Computed values

Compound, Space group, Functional, Effective mass of electrons [m₀]
triclinic Mo2O2BrCl7, No. 1, HSE06+D3(BJ), 1.93
rhombohedral strontium nitride fluoride (Sr2NF), No. 166, DFT (r2SCAN), 0.37
orthorhombic Cs4Br3I, No. 65, hybrid DFT (HSE06), 0.38
orthorhombic Li4CuPBrCl, No. 44, optPBE-vdW, 0.59